Simulation summary

Formula	Symmetry	Case	Functional	Result	measured
hexagonal Bi2 Hf6 P1	P-62m, #189	on the lattice of Ti6Bi2P	DFT (LDA)	density of states within about 0.2 eV of the Fermi level 0.672 states/eV per atom	-
cubic Cu1 Fe1 Pd1 Pt1	F-43m, #216	-	SCAN+rVV10	magnetic moment 1.0 μB/atom	-
orthorhombic Al4 N1 P2 Sb1	Amm2, #38	-	DFT-r2SCAN	density of states within about 0.2 eV of the Fermi level 0.124 states/eV per atom	-
cubic Au1 Cu7	Fm-3m, #225	-	GFN1-xTB (tight binding)	shear modulus (Hill average) 20.16 GPa; Young's modulus (Hill average) 55.88 GPa; elastic constant C11 99.47 GPa; elastic constant C12 72.74 GPa; elastic constant C44 26.56 GPa; Poisson's ratio (Hill average) 0.386	-
Nb7Ge	I4/mmm	-	DFT-r2SCAN	reflectance at 589 nm 62.30 %; refractive index at 589 nm 2.692; extinction coefficient at 589 nm 3.864; refractive index at 193 nm 1.096; extinction coefficient at 193 nm 2.915	-
rhombohedral ScCuO2	-	+3% biaxial strain in the (0001) plane	r2SCAN-L	energy relative to the unstrained cell 14.19 meV/atom; mean in-plane stress, positive in tension 6.447 GPa	-
tetragonal Br1 F1 Rb1	I4/mmm, #139	on the lattice of RbClF	DFT-r2SCAN	electron effective mass 1.23 m_e	-
4H-SnS2	P63mc	at 2 GPa	rev-vdW-DF2	onset of strong absorption (10 per μm) 1.986 eV; reflectance at 589 nm 35.76 %; refractive index at 589 nm 3.855; extinction coefficient at 589 nm 0.658; refractive index at 193 nm 1.962; extinction coefficient at 193 nm 2.718	SnS2 (P-3m1) at ambient pressure: refractive index 2.16 (at 589 nm, least principal value)